Simulation summary

| Crystal | Symmetry | System | Functional | Remark | Result |
|---|---|---|---|---|---|
| Sn2Cd2S3Te | P4mm | on the lattice of Pb2Cd2S3Te | HLE17 | - | DOS near EF (about ±0.2 eV) 0.023 states/eV per atom |
| scheelite-type potassium tetraoxotechnetate(VII) | - | biaxially strained by -1.6% in the (001) plane | rSCAN | doubtful | orientationally averaged effective hole mass (harmonic average) 4.519 m_0 |